DFT results

r²SCAN predicts that orthorhombic Y3Ni13Ru2 [No. 65] has a volume of 14 Å³/atom.
r²SCAN predicts that tetragonal Li21Pd16H21 [No. 139] has a shear modulus of 40 GPa and a Young's modulus of 100 GPa.